Relaxed structures from a DFT study of interstitial O near the interface of SiO2 on the polar faces of 4H-SiC

They can include metastable forms and reference structures, such as a clean host or a free molecule. Learned potentials proposed many of the starting structures, and made any amorphous part.

A periodic cell (C91H8O64Si120, charge -1, net moment 1 μB), relaxed in HSE06:
283
Lattice="11.0972 0 0 -0.4268 11.089 0 -0.8096 0.6209 25.9901" pbc="T T T"
C 4.951 1.637 0.688
C 6.2 6.828 0.673
C 3.197 7.585 0.693
C 8.295 9.049 0.707
C 10.888 0.11 0.792
C 7.994 1.042 0.759
C 1.926 2.364 0.815
C 10.049 3.045 0.827
C 7.066 3.884 0.797
C 0.994 5.287 0.751
C 9.217 6.065 0.815
C 0.215 8.282 0.826
C 5.333 9.798 0.804
C 2.354 10.538 0.79
C 4.079 4.59 1.005
Si 2.769 5.847 1.246
Si 7.88 7.32 1.335
Si 4.9 8.053 1.321
Si 7.053 10.322 1.293
Si 1.501 0.639 1.401
Si 6.619 2.173 1.364
Si 3.65 2.848 1.36
Si 0.643 3.569 1.414
Si 8.769 4.316 1.405
Si 5.793 5.124 1.353
Si 1.943 8.793 1.357
Si 10.01 9.494 1.383
Si 4.063 11.024 1.372
Si 9.665 1.356 1.522
Si -0.194 6.578 1.45
C 2.75 5.836 3.21
C 7.9 7.313 3.235
C 4.909 8.05 3.226
C 7.055 10.304 3.213
C 1.494 0.65 3.288
C 6.619 2.142 3.257
C 3.636 2.854 3.267
C 0.646 3.596 3.295
C 8.762 4.349 3.282
C 5.777 5.108 3.259
C -0.203 6.563 3.31
C 1.926 8.791 3.259
C 10.021 9.512 3.271
C 4.06 11.02 3.263
C 9.627 1.377 3.357
Si 4.468 6.329 3.845
Si 6.612 8.558 3.838
Si 6.191 0.418 3.873
Si 3.206 1.144 3.902
Si 0.237 1.881 3.936
Si 8.322 2.624 3.901
Si 5.337 3.376 3.875
Si 2.362 4.112 3.866
Si 10.47 4.834 3.905
Si 7.473 5.593 3.879
Si 1.512 7.066 3.886
Si 9.6 7.796 3.891
Si 3.633 9.286 3.868
Si 0.641 10.01 3.89
Si 8.747 10.738 3.908
C 6.609 8.555 5.745
C 6.188 0.407 5.769
C 3.201 1.147 5.797
C 0.221 1.884 5.812
C 8.316 2.623 5.784
C 5.336 3.369 5.773
C 2.361 4.11 5.771
C 10.463 4.839 5.786
C 7.47 5.591 5.769
C 4.473 6.333 5.752
C 1.504 7.067 5.778
C 9.6 7.799 5.779
C 3.628 9.288 5.771
C 0.636 10.018 5.789
C 8.741 10.743 5.791
Si 1.496 0.652 6.416
Si 9.596 1.384 6.389
Si 6.606 2.126 6.387
Si 3.632 2.876 6.4
Si 0.657 3.616 6.392
Si 8.748 4.352 6.381
Si 5.752 5.104 6.369
Si 2.779 5.835 6.393
Si -0.203 6.571 6.379
Si 7.883 7.322 6.37
Si 4.905 8.056 6.376
Si 1.924 8.79 6.396
Si 10.027 9.521 6.403
Si 7.032 10.266 6.4
Si 4.057 11.007 6.402
C 7.875 7.327 8.247
C 1.49 0.659 8.304
C 9.589 1.38 8.263
C 6.597 2.116 8.27
C 3.63 2.873 8.297
C 0.655 3.618 8.268
C 8.744 4.349 8.26
C 5.743 5.105 8.252
C 2.773 5.835 8.29
C -0.203 6.575 8.255
C 4.903 8.058 8.272
C 1.92 8.793 8.287
C 10.024 9.527 8.29
C 7.028 10.271 8.295
C 4.051 11.009 8.298
Si 10.05 3.095 8.848
Si 7.003 3.849 8.839
Si 9.173 6.108 8.828
Si 7.887 0.909 8.919
Si 4.899 1.639 8.943
Si 1.923 2.391 8.923
Si 4.049 4.599 8.915
Si 1.063 5.339 8.907
Si 6.177 6.825 8.892
Si 3.203 7.563 8.912
Si 0.211 8.294 8.903
Si 8.309 9.039 8.907
Si 5.323 9.775 8.927
Si 2.346 10.515 8.92
Si -0.653 11.257 8.911
C 10.055 3.084 10.705
C 6.989 3.84 10.69
C 9.168 6.114 10.675
C 7.885 0.915 10.83
C 1.916 2.401 10.823
C 4.05 4.601 10.815
C 1.057 5.337 10.81
C 6.173 6.825 10.79
C 3.203 7.57 10.81
C 0.202 8.289 10.793
C 8.303 9.038 10.802
C 5.318 9.777 10.831
C 2.337 10.519 10.807
C -0.662 11.266 10.801
C 4.892 1.638 10.869
Si 8.738 4.346 11.088
Si 1.479 0.669 11.402
Si 0.605 3.611 11.433
Si 5.778 5.086 11.387
Si 2.775 5.845 11.418
Si -0.252 6.554 11.391
Si 7.889 7.292 11.389
Si 1.906 8.795 11.415
Si 10.02 9.535 11.395
Si 7.027 10.274 11.44
Si 9.593 1.418 11.451
Si 6.613 2.157 11.454
Si 3.613 2.889 11.481
Si 4.906 8.056 11.463
Si 4.03 10.989 11.485
C 8.74 4.33 12.811
C 1.478 0.669 13.257
C 5.821 5.077 13.27
C 2.794 5.863 13.297
C -0.283 6.524 13.292
C 7.904 7.262 13.283
C 1.881 8.79 13.289
C 10.018 9.549 13.263
C 7.021 10.274 13.326
C 9.585 1.445 13.424
C 6.622 2.174 13.389
C 3.59 2.908 13.429
C 0.563 3.612 13.367
C 4.916 8.052 13.406
C 4.02 10.971 13.412
Si 10.201 4.781 13.829
Si 7.644 5.428 13.79
Si 9.598 7.807 13.848
Si 8.36 2.874 13.871
Si 2.259 4.19 13.933
Si 4.548 6.293 13.903
Si 1.43 7.058 13.866
Si 0.618 10.039 13.877
Si 8.73 10.768 13.924
Si 6.171 0.423 13.97
Si 3.158 1.141 13.955
Si 0.228 1.868 13.975
Si 5.344 3.413 13.957
Si 6.661 8.519 13.952
Si 3.55 9.205 14.048
C 8.732 4.397 15.127
H 1.286 7.124 15.313
O 2.018 4.527 15.507
O 4.735 6.164 15.538
O 9.529 7.941 15.479
O 0.663 10.211 15.519
O 6.072 0.433 15.586
O 2.936 1.027 15.584
O 0.417 1.658 15.635
O 5.463 3.638 15.59
O 6.976 8.556 15.582
O 8.729 10.506 15.552
O 3.3 8.92 15.668
Si 8.468 8.999 16.118
Si 1.511 0.543 16.211
H 8.722 4.438 16.212
Si 5.105 4.918 16.516
H 10.331 1.77 17.037
Si 2.309 5.134 16.964
Si 6.16 0.77 17.15
O 2.354 6.746 17.098
Si 2.995 8.247 17.135
O 7.388 1.788 17.36
O 3.773 4.589 17.373
O 4.82 1.523 17.668
O 6.178 5.292 17.655
O 8.686 8.958 17.688
O 1.182 11.49 17.811
O 9.954 1.55 17.896
O 1.243 4.378 17.906
O 4.423 8.22 17.879
O 5.948 10.438 17.902
O 1.977 9.094 18.067
Si 8.573 2.191 18.379
O 8.681 3.817 18.458
O 8.852 6.514 18.719
Si 5.478 9.11 18.707
Si 8.301 8.023 18.942
Si 1.413 10.33 18.955
Si 4.424 2.257 19.06
O 2.846 2.584 19.12
O 6.692 8.105 19.051
Si 1.664 3.662 19.299
Si 5.79 5.067 19.254
O 5.307 3.541 19.397
Si 8.632 5.087 19.466
H 4.793 6.011 19.738
O -0.002 10.061 19.672
O 8.178 1.555 19.809
O 0.388 2.964 19.996
O 7.156 5.186 20.117
O 4.827 9.613 20.087
O 4.852 1.215 20.2
O 2.144 4.908 20.203
O 2.458 10.663 20.17
O 8.949 8.659 20.252
O 9.75 4.871 20.603
Si 3.998 10.846 20.711
Si 10.012 9.723 20.83
Si -0.492 3.626 21.201
Si 8.666 1.251 21.315
O 9.185 11.024 21.326
Si 1.743 5.344 21.7
O 1.074 6.81 21.695
O 9.593 2.513 21.763
O -0.354 9.002 22.063
O 7.328 1.098 22.232
O 0.607 4.266 22.228
O 4.467 10.918 22.26
O 3.157 5.324 22.455
Si 0.16 7.64 22.755
Si 6.023 0.645 23.121
O 9.978 6.707 23.173
O 5.254 1.878 23.846
Si 3.711 5.441 23.971
O 1.022 7.988 24.039
O 8.863 4.443 24.14
O 5.237 6.055 24.08
O 6.76 8.341 24.281
O 4.116 8.375 24.281
O 8.712 10.464 24.349
O 6.151 10.788 24.304
O 2.725 1.462 24.381
O 9.845 2.059 24.364
O 2.372 9.907 24.45
O 0.058 11.234 24.374
O 3.751 3.911 24.487
Si 9.617 5.865 24.495
Si 4.016 2.352 24.792
O 2.717 6.416 24.76
Si 5.404 7.543 24.764
Si 2.509 8.217 24.768
Si 7.308 9.782 24.835
Si 1.584 11.185 24.921
Si 9.704 11.646 24.918
Si 8.851 3.117 25.093
O -0.087 5.659 25.33
O 7.513 2.124 25.376
O 8.567 6.745 25.369
H 1.083 3.003 25.708
H 6.257 4.525 25.691
H -0.593 8.851 25.721
H 4.467 10.412 25.702

A periodic cell (C91H8O64Si120, charge -2), relaxed in HSE06:
283
Lattice="11.0972 0 0 -0.4268 11.089 0 -0.8096 0.6209 25.9901" pbc="T T T"
C 4.953 1.643 0.68
C 6.212 6.817 0.7
C 3.204 7.56 0.681
C 8.303 9.038 0.72
C 10.898 0.103 0.8
C 7.999 1.031 0.77
C 1.94 2.361 0.824
C 10.053 3.037 0.835
C 7.068 3.882 0.808
C 1.008 5.277 0.761
C 9.227 6.056 0.83
C 0.22 8.274 0.839
C 5.338 9.795 0.81
C 2.363 10.522 0.785
C 4.095 4.59 0.857
Si 2.823 5.792 1.236
Si 3.674 2.923 1.334
Si 5.731 5.094 1.335
Si 7.883 7.305 1.348
Si 4.904 8.039 1.312
Si 7.057 10.313 1.296
Si 1.519 0.638 1.397
Si 6.618 2.172 1.358
Si 0.655 3.561 1.414
Si 8.766 4.309 1.411
Si 1.957 8.77 1.351
Si 10.019 9.486 1.389
Si 4.069 11.032 1.363
Si 9.671 1.348 1.526
Si -0.178 6.565 1.455
C 2.755 5.833 3.219
C 7.91 7.307 3.248
C 4.914 8.044 3.228
C 7.061 10.297 3.219
C 1.504 0.643 3.291
C 6.624 2.137 3.259
C 3.644 2.846 3.268
C 0.654 3.59 3.301
C 8.77 4.343 3.292
C 5.791 5.104 3.268
C -0.194 6.556 3.318
C 1.935 8.783 3.261
C 10.029 9.507 3.28
C 4.066 11.016 3.263
C 9.635 1.371 3.364
Si 4.477 6.315 3.837
Si 6.616 8.549 3.836
Si 6.196 0.415 3.869
Si 3.217 1.148 3.895
Si 0.248 1.875 3.934
Si 8.326 2.62 3.898
Si 5.339 3.378 3.867
Si 2.378 4.107 3.859
Si 10.479 4.827 3.904
Si 7.473 5.585 3.88
Si 1.525 7.056 3.885
Si 9.609 7.788 3.893
Si 3.642 9.28 3.862
Si 0.653 10.004 3.886
Si 8.754 10.732 3.908
C 6.616 8.55 5.749
C 6.194 0.402 5.772
C 3.208 1.142 5.8
C 0.229 1.879 5.816
C 8.324 2.619 5.789
C 5.344 3.365 5.777
C 2.368 4.106 5.775
C 10.471 4.835 5.792
C 7.481 5.587 5.779
C 4.481 6.329 5.756
C 1.511 7.065 5.785
C 9.609 7.795 5.786
C 3.635 9.285 5.773
C 0.644 10.013 5.792
C 8.748 10.739 5.796
Si 1.506 0.648 6.413
Si 9.604 1.38 6.386
Si 6.611 2.123 6.384
Si 3.64 2.871 6.394
Si 0.667 3.612 6.389
Si 8.756 4.349 6.38
Si 5.76 5.099 6.364
Si 2.787 5.831 6.388
Si -0.194 6.567 6.378
Si 7.891 7.317 6.369
Si 4.911 8.05 6.372
Si 1.932 8.786 6.393
Si 10.035 9.517 6.401
Si 7.038 10.262 6.397
Si 4.063 11.003 6.398
C 1.498 0.656 8.307
C 9.597 1.377 8.266
C 6.604 2.113 8.273
C 3.637 2.87 8.3
C 0.663 3.615 8.271
C 8.751 4.345 8.265
C 5.75 5.102 8.256
C 2.78 5.832 8.293
C -0.196 6.572 8.259
C 7.882 7.325 8.252
C 4.91 8.055 8.275
C 1.928 8.79 8.29
C 10.031 9.524 8.294
C 7.035 10.268 8.298
C 4.058 11.006 8.301
Si 10.057 3.093 8.847
Si 7.01 3.846 8.838
Si 9.18 6.105 8.827
Si 7.894 0.906 8.917
Si 4.906 1.637 8.94
Si 1.931 2.389 8.921
Si 4.057 4.597 8.912
Si 1.07 5.336 8.905
Si 6.183 6.822 8.89
Si 3.21 7.56 8.909
Si 0.218 8.291 8.901
Si 8.316 9.036 8.906
Si 5.33 9.772 8.925
Si 2.353 10.513 8.918
Si -0.646 11.254 8.909
C 10.061 3.082 10.707
C 6.995 3.838 10.692
C 9.174 6.113 10.678
C 7.892 0.914 10.832
C 1.923 2.399 10.826
C 4.056 4.599 10.817
C 1.063 5.335 10.812
C 6.179 6.824 10.792
C 3.209 7.569 10.812
C 0.209 8.288 10.795
C 8.309 9.038 10.805
C 5.325 9.776 10.834
C 2.344 10.518 10.81
C -0.655 11.265 10.804
C 4.899 1.636 10.871
Si 8.744 4.345 11.086
Si 1.486 0.667 11.401
Si 9.6 1.417 11.45
Si 0.612 3.61 11.431
Si 5.785 5.085 11.386
Si 2.782 5.843 11.415
Si -0.245 6.553 11.389
Si 7.895 7.291 11.387
Si 1.912 8.794 11.413
Si 10.027 9.533 11.394
Si 7.033 10.273 11.44
Si 6.619 2.156 11.452
Si 3.62 2.888 11.479
Si 4.912 8.055 11.461
Si 4.037 10.988 11.484
C 8.747 4.33 12.811
C 1.484 0.669 13.259
C 5.828 5.077 13.271
C 2.8 5.862 13.297
C -0.278 6.523 13.293
C 7.909 7.262 13.284
C 1.886 8.79 13.29
C 10.024 9.549 13.265
C 7.026 10.276 13.33
C 9.591 1.445 13.426
C 6.628 2.175 13.391
C 3.597 2.908 13.431
C 0.57 3.612 13.368
C 4.921 8.052 13.407
C 4.026 10.972 13.415
Si 10.208 4.781 13.828
Si 7.65 5.428 13.79
Si 9.603 7.807 13.847
Si 8.367 2.874 13.87
Si 2.267 4.19 13.932
Si 4.554 6.294 13.903
Si 1.436 7.057 13.865
Si 0.624 10.04 13.878
Si 8.736 10.769 13.923
Si 6.176 0.426 13.974
Si 3.164 1.141 13.956
Si 0.234 1.868 13.975
Si 5.351 3.414 13.958
Si 6.666 8.52 13.951
Si 3.555 9.205 14.048
C 8.739 4.397 15.127
H 1.293 7.121 15.311
O 2.029 4.529 15.506
O 4.742 6.166 15.538
O 9.534 7.941 15.479
O 0.667 10.213 15.522
O 6.075 0.451 15.591
O 2.941 1.027 15.586
O 0.424 1.659 15.637
O 5.469 3.641 15.592
O 6.981 8.557 15.582
O 8.735 10.507 15.552
O 3.301 8.922 15.668
Si 8.473 9 16.116
Si 1.516 0.545 16.215
H 8.728 4.437 16.212
Si 5.112 4.922 16.518
H 10.332 1.791 17.041
Si 2.314 5.135 16.964
O 2.356 6.748 17.096
Si 2.995 8.25 17.134
Si 6.155 0.785 17.157
O 7.383 1.801 17.378
O 3.78 4.595 17.375
O 4.812 1.533 17.677
O 6.185 5.298 17.655
O 8.691 8.963 17.684
O 1.189 11.494 17.816
O 9.95 1.561 17.895
O 1.246 4.377 17.897
O 4.424 8.223 17.873
O 5.944 10.445 17.897
O 1.979 9.097 18.067
Si 8.574 2.204 18.393
O 8.686 3.83 18.468
O 8.86 6.527 18.727
Si 5.477 9.116 18.701
Si 8.3 8.034 18.942
O 6.69 8.108 19.035
Si 1.416 10.332 18.962
Si 4.424 2.27 19.074
O 2.853 2.627 19.149
Si 1.66 3.699 19.316
Si 5.798 5.073 19.258
O 5.331 3.543 19.395
Si 8.642 5.1 19.478
H 4.792 6.012 19.735
O 0 10.059 19.671
O 8.188 1.565 19.821
O 0.391 2.983 20.004
O 7.162 5.204 20.121
O 4.824 9.617 20.077
O 4.849 1.22 20.205
O 2.09 4.979 20.19
O 8.928 8.691 20.248
O 2.462 10.666 20.173
O 9.759 4.889 20.612
Si 4.003 10.849 20.719
Si 10.012 9.729 20.838
Si -0.477 3.649 21.219
Si 8.679 1.265 21.332
O 9.208 11.044 21.33
Si 1.78 5.367 21.733
O 9.601 2.534 21.768
O 1.124 6.84 21.801
O -0.37 8.984 22.053
O 7.341 1.096 22.239
O 0.626 4.284 22.237
O 4.49 10.906 22.256
O 3.228 5.266 22.399
Si 0.145 7.654 22.818
Si 6.038 0.632 23.136
O 9.968 6.687 23.177
O 5.266 1.851 23.858
Si 3.687 5.434 23.973
O 8.866 4.429 24.146
O 5.21 6.055 24.117
O 0.893 8.101 24.139
O 6.769 8.318 24.3
O 6.173 10.766 24.302
O 2.73 1.446 24.375
O 9.84 2.043 24.364
O 3.738 3.869 24.369
O 4.133 8.403 24.352
O 2.388 9.911 24.409
O 8.724 10.443 24.359
O 0.063 11.23 24.373
Si 9.621 5.85 24.51
O 2.609 6.503 24.479
Si 2.484 8.217 24.747
Si 4.014 2.35 24.784
Si 5.402 7.536 24.802
Si 7.32 9.757 24.849
Si 1.592 11.173 24.914
Si 9.71 11.634 24.927
Si 8.854 3.105 25.104
O -0.084 5.639 25.338
O 7.519 2.109 25.384
O 8.575 6.732 25.383
H 1.095 3.008 25.717
H 6.253 4.526 25.702
H -0.582 8.839 25.735
H 4.474 10.404 25.708

A periodic cell (C91H8O64Si120, charge -2), relaxed in HSE06:
283
Lattice="11.0972 0 0 -0.4268 11.089 0 -0.8096 0.6209 25.9901" pbc="T T T"
C 4.974 1.606 0.694
C 4.171 4.512 0.655
C 1.023 5.295 0.671
C 6.186 6.851 0.724
C 3.208 7.695 0.708
C 8.307 9.036 0.716
C 10.892 0.115 0.789
C 8.008 1.04 0.762
C 1.948 2.373 0.805
C 10.068 3.049 0.809
C 7.092 3.88 0.801
Si 2.875 5.841 0.834
C 9.23 6.066 0.822
C 0.228 8.296 0.834
C 5.353 9.81 0.815
C 2.353 10.557 0.797
Si 3.693 2.876 1.311
Si 5.772 5.098 1.317
Si 4.902 8.081 1.349
Si 7.068 10.324 1.289
Si 1.508 0.659 1.397
Si 6.631 2.171 1.36
Si 0.673 3.588 1.383
Si 8.785 4.315 1.4
Si -0.159 6.576 1.425
Si 7.879 7.314 1.35
Si 1.944 8.822 1.387
Si 10.02 9.496 1.384
Si 4.073 11.025 1.379
Si 9.678 1.365 1.513
C 3.652 2.869 3.231
C 5.775 5.106 3.233
C 2.777 5.834 3.158
C 7.911 7.316 3.245
C 4.914 8.063 3.245
C 7.067 10.307 3.213
C 1.501 0.66 3.286
C 6.63 2.145 3.257
C 0.659 3.608 3.272
C 8.773 4.352 3.279
C -0.184 6.564 3.291
C 1.93 8.804 3.277
C 10.03 9.518 3.273
C 4.067 11.023 3.27
C 9.638 1.385 3.352
Si 2.385 4.145 3.819
Si 4.455 6.322 3.81
Si 1.551 7.045 3.845
Si 6.62 8.561 3.838
Si 6.2 0.422 3.866
Si 3.217 1.165 3.88
Si 0.25 1.897 3.921
Si 8.331 2.63 3.891
Si 5.342 3.384 3.855
Si 10.485 4.841 3.886
Si 7.469 5.59 3.859
Si 9.618 7.794 3.879
Si 3.638 9.292 3.874
Si 0.649 10.019 3.891
Si 8.757 10.745 3.901
C 4.484 6.337 5.741
C 6.619 8.56 5.747
C 6.196 0.411 5.766
C 3.209 1.158 5.785
C 0.228 1.894 5.803
C 8.324 2.628 5.779
C 5.343 3.374 5.763
C 2.369 4.114 5.752
C 10.472 4.845 5.775
C 7.475 5.592 5.759
C 1.515 7.07 5.762
C 9.612 7.802 5.773
C 3.634 9.295 5.777
C 0.643 10.027 5.791
C 8.75 10.75 5.788
Si 1.505 0.662 6.403
Si 9.606 1.391 6.377
Si 6.611 2.133 6.374
Si 3.637 2.886 6.383
Si 0.67 3.625 6.374
Si 8.757 4.358 6.365
Si 5.755 5.109 6.353
Si 2.788 5.838 6.369
Si -0.187 6.575 6.362
Si 7.892 7.323 6.356
Si 4.911 8.056 6.364
Si 1.93 8.79 6.383
Si 10.035 9.525 6.393
Si 7.04 10.271 6.391
Si 4.062 11.015 6.391
C 5.748 5.109 8.246
C -0.195 6.579 8.247
C 7.882 7.33 8.239
C 1.497 0.667 8.297
C 9.596 1.387 8.257
C 6.602 2.122 8.263
C 3.635 2.88 8.29
C 0.663 3.625 8.26
C 8.751 4.354 8.252
C 2.779 5.839 8.281
C 4.908 8.062 8.268
C 1.926 8.796 8.282
C 10.029 9.531 8.285
C 7.034 10.277 8.29
C 4.056 11.016 8.293
Si 10.058 3.102 8.838
Si 7.009 3.855 8.827
Si 9.181 6.112 8.816
Si 7.893 0.915 8.908
Si 4.903 1.648 8.932
Si 1.929 2.399 8.913
Si 4.053 4.606 8.905
Si 1.071 5.344 8.896
Si 6.182 6.828 8.88
Si 3.208 7.564 8.902
Si 0.216 8.297 8.891
Si 8.314 9.042 8.895
Si 5.327 9.78 8.915
Si 2.35 10.52 8.907
Si -0.647 11.263 8.899
C 10.061 3.09 10.7
C 6.994 3.845 10.682
C 9.173 6.118 10.667
C 7.89 0.921 10.822
C 1.92 2.407 10.82
C 4.052 4.607 10.814
C 1.062 5.341 10.808
C 6.177 6.829 10.781
C 3.205 7.57 10.809
C 0.205 8.293 10.785
C 8.306 9.043 10.793
C 5.321 9.782 10.822
C 2.339 10.523 10.798
C -0.658 11.272 10.794
C 4.894 1.646 10.864
Si 8.743 4.351 11.078
Si 1.482 0.674 11.392
Si 9.597 1.423 11.44
Si 6.616 2.163 11.442
Si 0.612 3.618 11.431
Si 5.782 5.091 11.377
Si 2.776 5.845 11.424
Si -0.248 6.559 11.381
Si 7.893 7.296 11.375
Si 1.908 8.798 11.402
Si 10.023 9.54 11.382
Si 7.03 10.279 11.428
Si 3.614 2.897 11.48
Si 4.909 8.059 11.45
Si 4.032 10.995 11.47
C 8.743 4.335 12.803
C 1.479 0.676 13.25
C 5.823 5.081 13.262
C 2.791 5.862 13.319
C -0.281 6.529 13.284
C 7.905 7.266 13.272
C 1.881 8.795 13.278
C 10.02 9.555 13.253
C 7.022 10.28 13.317
C 9.587 1.451 13.417
C 6.625 2.178 13.38
C 3.588 2.917 13.438
C 0.565 3.62 13.375
C 4.919 8.055 13.395
C 4.021 10.977 13.395
Si 10.201 4.788 13.824
Si 7.645 5.434 13.78
Si 9.599 7.812 13.833
Si 3.161 1.146 13.947
Si 8.362 2.88 13.862
Si 5.348 3.417 13.95
Si 4.553 6.297 13.901
Si 1.428 7.067 13.866
Si 6.663 8.524 13.938
Si 0.62 10.045 13.866
Si 8.732 10.773 13.912
Si 6.17 0.428 13.956
Si 0.228 1.873 13.97
Si 2.252 4.195 13.975
Si 3.552 9.212 14.025
C 8.731 4.404 15.119
H 1.272 7.139 15.311
O 4.758 6.166 15.533
O 9.533 7.945 15.464
O 0.663 10.217 15.51
O 8.73 10.51 15.541
O 6.049 0.435 15.571
O 2.942 1.028 15.576
O 0.422 1.662 15.631
O 5.481 3.638 15.583
O 1.983 4.505 15.568
O 6.979 8.559 15.569
O 3.301 8.934 15.642
Si 8.471 9.002 16.102
Si 1.516 0.547 16.202
H 8.717 4.445 16.204
Si 5.129 4.918 16.509
Si 2.331 5.137 17.015
Si 6.164 0.766 17.135
H 10.347 1.783 17.057
O 2.381 6.752 17.071
Si 3.01 8.251 17.103
O 7.397 1.785 17.312
O 3.804 4.584 17.37
O 4.829 1.5 17.691
O 6.197 5.286 17.651
O 8.694 8.953 17.669
O 4.45 8.209 17.815
O 1.194 11.495 17.8
O 9.955 1.554 17.907
O 5.98 10.428 17.869
O 1.999 9.097 18.039
O 1.338 4.498 18.104
Si 8.558 2.182 18.364
O 8.661 3.806 18.452
O 8.859 6.498 18.684
Si 5.493 9.095 18.657
Si 8.304 8.004 18.912
Si 1.414 10.321 18.931
O 6.696 8.083 19.009
Si 4.445 2.238 19.089
O 2.878 2.603 19.162
Si 5.798 5.05 19.249
O 5.36 3.51 19.391
Si 1.738 3.703 19.474
Si 8.63 5.083 19.454
O -0.014 10.038 19.609
H 4.773 5.972 19.721
O 8.126 1.52 19.768
O 4.806 9.585 20.016
O 0.417 2.987 20.069
O 7.157 5.207 20.11
O 4.852 1.184 20.223
O 8.936 8.644 20.224
O 2.446 10.644 20.155
O 2.262 4.794 20.536
O 9.736 4.867 20.591
Si 3.991 10.799 20.69
Si 10.005 9.714 20.78
Si -0.541 3.619 21.234
Si 8.626 1.214 21.275
O 9.186 11.02 21.26
O 9.512 2.499 21.72
O 1.017 6.758 21.753
Si 1.682 5.29 21.983
O -0.356 9.008 22.004
O 7.304 0.997 22.187
O 4.477 10.786 22.226
O 0.453 4.239 22.351
Si 0.13 7.669 22.762
O 2.843 5.321 23.029
Si 5.598 11.599 23.099
O 9.92 6.769 23.179
O 5.251 1.678 23.865
O 0.974 8.143 24.017
O 8.817 4.442 24.117
O 9.807 2.04 24.339
O 5.058 6.034 24.33
O 6.732 8.269 24.314
O 4.069 8.38 24.281
O 6.185 10.688 24.279
O 2.68 1.512 24.399
O 3.99 3.767 24.362
O 2.405 10.017 24.404
O 8.727 10.414 24.359
O 0.043 11.243 24.372
Si 9.571 5.868 24.468
Si 3.552 5.33 24.578
Si 4.063 2.264 24.797
Si 5.336 7.545 24.826
Si 2.465 8.367 24.777
Si 7.33 9.703 24.846
Si 1.561 11.237 24.931
Si 9.683 11.636 24.916
O 2.48 6.596 25.013
Si 8.836 3.117 25.079
O -0.13 5.616 25.269
O 7.504 2.12 25.374
O 8.557 6.749 25.375
H 1.095 2.995 25.698
H 6.267 4.515 25.695
H -0.562 8.882 25.728
H 4.477 10.417 25.714
